Simulation summary

HBr-adsorbed GaAs(110) (surface density 6.7 HBr nm⁻², no preadsorbed species), 1.35 nm² surface cell by r²SCAN+rVV10 (remark: a rebuilt layer, which a real surface needn't reach; from a provisional projection) -> mean ICOHP of the intact back bonds to Ga before the modification (lifted surface As bonded to 2 H of the added atoms) -5.55 eV, mean ICOHP of the intact back bonds to Ga after the modification (lifted surface As bonded to 2 H of the added atoms) -4.79 eV